## interface between PdSi and In2AsP(001)
r2SCAN with HSE06 band edges results
remark: this method failed a lab check: a barrier's change between two contacts on one III–V crystal; this method failed a lab check: a barrier's change between two nitrides or other such compounds on Si or Ge
n-SBH: 0.05 eV
p-SBH: 0.70 eV